[r2SCAN, from the optical spectrum] TiMo3N4 (Pm-3m): plasma frequency ω_p of the free electrons = 6.07 eV
[r2SCAN, from the optical spectrum] Sc2Ga2S (R-3m): plasma frequency ω_p of the free electrons = 4.58 eV
[r2SCAN, from the optical spectrum] Ti2Nb5Mo4 (I4/mmm): plasma frequency ω_p of the free electrons = 6.00 eV
[r2SCAN, from the optical spectrum] BiSc4Te3 (No. 139): plasma frequency ω_p of the free electrons = 4.12 eV